Bi1 Sb3 Se3 Te3 (space group #8), 2D form, thickness 1 layer by rev-vdW-DF2 -> formation energy -0.15 eV per atom
Hf2ZrTiS2Se6 (space group Cm) by rev-vdW-DF2 -> formation energy -1.39 eV per atom
C3 Ge2 Si4 Sn1 (space group #156) by r2SCAN -> formation energy 0.36 eV per atom
Br4 Hf2 N4 Ti1 Zr1 (space group #42), 2D form, thickness 1 layer by PBE+D3(BJ) -> formation energy -1.70 eV per atom
Al1 Ga1 In2 N4 (space group #6) by LDA -> formation energy -0.65 eV per atom
In4TeSe2S (space group Pm) by PBE+D3(BJ) -> formation energy -0.44 eV per atom
S3 Sb4 Se1 Te2 (space group #6) by r2SCAN+D4 -> formation energy -0.25 eV per atom
Al4 O10 Si1 Sn1 (space group #38) by LDA -> formation energy -3.01 eV per atom
YSc2Al2N5 (space group R3m) by PBE -> formation energy -1.45 eV per atom
Ni2 Pt4 Si3 (space group #38) by AM05 -> formation energy -0.71 eV per atom
C5 Hf2 Ti2 W1 (space group #160) by PBE (remark: doubtful: it includes the strain energy of another functional's geometry) -> formation energy -0.73 eV per atom
Ba1 Te3 Ti1 (space group #194) by PW91 (remark: doubtful: it includes the strain energy of another functional's geometry) -> formation energy -1.09 eV per atom
S3 Se3 Ti1 Zr2 (space group #146), 2D form, thickness 1 layer by PET-OMAD-S+D3(BJ) (machine-learned potential) -> formation energy -1.25 eV per atom
Br4 Nb2 S3 Se1 (space group #8), 2D form, thickness 1 layer by r2SCAN+D3(BJ) -> formation energy -1.06 eV per atom
Ti2SeS (space group Imm2) by rev-vdW-DF2 (remark: doubtful: it includes the strain energy of another functional's geometry) -> formation energy -1.40 eV per atom
Bi3 Sb1 Se1 Te5 (space group #8), 2D form, thickness 1 layer by MACE-MPA-0+D3(BJ) (machine-learned potential) -> formation energy -0.15 eV per atom